Calculated properties

ordered Sc<sub>0.5</sub>In<sub>0.5</sub>N (P4/mmm) by r2SCAN → cell volume per atom 12.0 Å^3/atom
MnCoF<sub>4</sub>, thin film exposing the (100) face, thickness ≈ 10 Å, indexed as {110} in the underlying tetragonal cell by PBEsol (remark: not the ground state) → largest local spin magnetic moment μ<sub>spin</sub> 4.151 Bohr magnetons
TiB (titanium monoboride) (Pnma), (010) surface plane, 6.1 Å thick film by PBE (remark: doubtful: it includes the strain energy of another functional's geometry) → surface energy σ 3.16 J/m²
Pd<sub>6</sub>GeSi<sub>2</sub>(10-10) surface (P-62m), 22.7 Å thick film by r²SCAN+rVV10 (remark: doubtful: it includes the strain energy of another functional's geometry) → surface energy σ 1.79 J/m²